{"formula": "TaSeS", "sg": "P2/m", "xc": "rVV10", "formation energy from the elements [eV atom⁻¹]": -0.93}